First-principles data

the reaction Mo(C2H4)Cl3* → MoCl3* + C2H4* on Mo(110) by harmonic transition-state theory on RPBE//rev-vdW-DF2 (remark: further bonds break past the saddle) -> log10(k_f/s⁻¹) at 200 °C 7.7, log10(k_f/s⁻¹) at 300 °C 8.7, log10(k_f/s⁻¹) at 400 °C 9.3, log10 of the site-normalized backward rate constant in s⁻¹ at unit coverages, 300 °C 10.4
Al(EtCp)I adsorbed on Al/Co-terminated CoAl(110) by optB88-vdW//rev-vdW-DF2 (remark: the same calculation in rev-vdW-DF2 missed its lab check) -> formation energy taking Al(s), CH4(g), HI(g) and H2(g) as the reference states 2.93 eV
gas-phase dissociative ionization e⁻ + InMe2Br → InMe2⁺ + Br + 2 e⁻ by PBE0-D3(BJ)//ωB97X-D3(BJ) (remark: not checked against measurements) -> thermodynamic threshold energy at 0 K 9.59 eV
bare monoclinic HfO2(001), C atom (bonded to 3 H and C) of intact adsorbed EtOH, coverage 0.95 per nm² by r2SCAN on r2SCAN+rVV10 geometries (remark: the surface is metastable, as it has a lower form; at best metastable, as a reacted form is lower) -> ground-state QTAIM charge of C 0.04 e, q_Bader(C) with the core hole (hole charge included) -1.11 e, Bader electrons gained by the adsorbate upon core-hole creation (overestimates the charge transfer) 0.11
Ge-doped monoclinic Hf0.5Zr0.5O2 (P21/c) with 6.25% of cation sites substituted, film constrained in plane to the (111) net of the polar phase, biaxially strained by +3%, own lowest-energy orientation, alloy modeled by one Hf15Zr15Ge2O64 SQS by r2SCAN+rVV10 (remark: not checked against measurements) -> shortest edge length of the pseudo-cubic unit cell 4.975 angstrom, b_pc (a_pc ≤ b_pc ≤ c_pc) 5.171 angstrom, maximum pseudocubic lattice parameter 5.304 angstrom
outward diffusion of O at the Al-terminated γ-TiAl(110) surface, indices of the four-atom cell, 1.5 O atoms/nm², from its most stable site 2.15 to 5 Å deep to that up to 2.15 Å deep by RPBE on rescaled rev-vdW-DF2 geometries (remark: not checked against measurements) -> overall activation barrier E_a (not ZPE-corrected) 1.15 eV
clean Ru(0001) surface, reaction Ru(C6H6)(chd) → Ru(chd)* + C6H6* (Ru(C6H6)(chd) = (benzene)(1,3-cyclohexadiene)ruthenium), A = 1.01 nm² per cell by optB88-vdW//r2SCAN+rVV10 (remark: r2SCAN+rVV10 missed its lab check on barriers; a higher saddle may lie on the way; crowded by its periodic images; the adsorbed molecule has a nearly broken bond; the saddle covers only part of the step) -> barrier height measured from the adsorbed state 0.84 eV
a-InGaZnO4 (cooling rate 3 K/ps), O atom (neighbours Ga at 1.92 Å (which has 4 O), Zn at 1.94 Å (4 O), Ga at 2.00 Å (4 O), Ga at 2.18 Å (5 O); 2.53 Å from the defect) at interstitial H (charge 0; as H on metal; nearest metals Zn at 1.8 Å, Zn at 2.1 Å, In at 2.6 Å, Zn at 2.8 Å and In at 3.1 Å) by r2SCAN (remark: a learned potential made the glass; the structure isn't a minimum in HSE06; this form is never the stable one in HSE06) -> s contribution to the local spin moment in the PAW sphere 0.002 electrons, atomic p spin population (PAW sphere) 0.050 electrons
the reaction cyclo[CH(SiI)CHCHCHCH]* → (Cp)* + SiI* on Si-terminated NbSi2(10-12) by r2SCAN+rVV10//rev-vdW-DF2 (remark: not checked against measurements; a pose with a barely broken bond is lower) -> ΔE_rxn (species adsorbed separately) -0.39 eV
gas-phase reaction CH3C(CH2)NC(CH3)NC(CH3)CH3 → CH3C(CH2)NCNC(CH3)CH3 + CH3 by a collision-limit estimate on ωB97M-V//PBE0-D3(BJ) with Lindemann falloff (remark: not checked against measurements) -> decadic logarithm of the maximum rate coefficient in s⁻¹ at 300 °C in 100 Pa of N2 -12.5
delta-TaN, r2SCAN lattice parameters and atomic positions by HSE06 + Boltzmann transport with a constant mean free path (remark: the same calculation in r2SCAN missed its lab check; the lattice has imaginary phonons at 295 K in one or more functionals) -> apparent carrier conc. n_Hall at 295 K (from magnitude of avg. R_H) 13.5 ×10²² cm⁻³, Hall mobility per nanometre of carrier mean free path (T = 295 K) 1.00 cm²/Vs
H-terminated Si(001)-(2×1) except at the reaction site, reaction SiH4(g) → SiH3* + H* (dissociative adsorption) at the two atoms of one dimer (bare Ge and bare Ge), A = 2.36 nm² per surface cell by transition-state theory on r2SCAN+rVV10 (remark: this method missed its lab check on barriers) -> log₁₀ of the rate of crossing the barrier from the gas, per free site, in s⁻¹, at p = 1 Torr and T = 400 °C 1.5, log₁₀ of the rate of crossing the barrier from the gas, per free site, in s⁻¹, at p = 1 Torr and T = 600 °C 2.0, log₁₀ of the rate of crossing the barrier from the gas, per free site, in s⁻¹, at p = 1 Torr and T = 800 °C 2.3, log₁₀ of the rate of crossing the barrier from the gas, per free site, in s⁻¹, at p = 1 Torr and T = 1000 °C 2.5, log10 of the surface reaction rate constant in s⁻¹, starting from the adsorbed state, at 400 °C 8.6, log10 of the surface reaction rate constant in s⁻¹, starting from the adsorbed state, at 600 °C 9.4